formula  symmetry  case  theory  remark  result
SnGe7Se8  Cm  +2.4% biaxial strain in the (001) plane, other dimensions held  r2SCAN+rVV10  -  average nearest-neighbour interatomic distance 2.565 Å; minimum first-shell coordination distance d_min of Se 2.540 Å; first-shell Se bond distance (max.) 2.776 Å
MoAg  Cmmm, orthorhombic  +2% biaxial strain in (100), no Poisson relaxation  GGA-PBE  without LO-TO splitting  top zone-centre optical mode 178 cm^-1
RuCo₃Si₈  C2/m, monoclinic  1.5 GPa  GGA-PBEsol  -  mean atomic volume 12.9 Å^3/atom
Hf₂VN₃  P2/m, monoclinic  -  TPSS  -  mean density of states in a window of roughly ±0.4 eV centred on E_F 0.352 states/eV per atom; spin polarisation near the Fermi level 14.03 %; largest on-site spin moment 1.514 μB
RuCoAl  Cmcm, orthorhombic  (001) biaxial strain, ε = +2%  GGA-PBEsol  -  mean atomic volume 12.8 Å^3/atom
Mg₂PtPd  Fm3̄m, cubic  +0.5% [111] uniaxial strain  GGA-PBE  -  mean density of states in a window of roughly ±0.2 eV centred on E_F 0.372 states/eV per atom; average electron speed at the Fermi level 7.652 10⁵ m/s; strain energy E_s 0.218 meV/atom; uniaxial stress σ (positive in tension) 0.856 GPa
Hf₂ZrWC₄  C2/m, monoclinic  (100) biaxial strain, ε = -1.5%  GGA-PBEsol  -  mean density of states in a window of roughly ±0.2 eV centred on E_F 0.287 states/eV per atom; strain energy E_s 9.855 meV/atom; ⟨σ_∥⟩ (tension positive) -9.016 GPa
Hf3V2S2Se8  P3m1  -  PBE+D3(BJ)  -  formation energy -1.08 eV/atom